DFT results

bare MgO(100) modified by 2:1 Cl-for-O replacement (0.7/nm²), recoil ejection of Mg from the surface, outward normal kick of 12.66 eV, Mg site with 4 Mg-O and 1 Mg-Cl bonds to the surface, 2.45 Å down from the uppermost atom, 1.41 nm² surface cell at 0 K, one trajectory by r²SCAN molecular dynamics -> local magnetic moment in the atomic spheres of the Mg at 52.71 fs 0.21 μ_B, local magnetic moment in the atomic spheres of the Mg at 67.03 fs 0.16 μ_B, local magnetic moment in the atomic spheres of the Mg at 80.79 fs 0.11 μ_B